DFT results

crystal; case; functional; average distance between the defect C atom and 3 neighboring C atoms [Å]; ⟨d(O–Si)⟩ over 3 Si neighbors of the defect O [Å]; net spin magnetic moment [Bohr magnetons]
3C-CSi; complex of O incorporated on the C sublattice and a C antisite on the Si site (O(C)–C(Si)), 3C polytype, defect charge +1, C_3v-symmetric configuration; r2SCAN meta-GGA; 1.572; 1.840; 1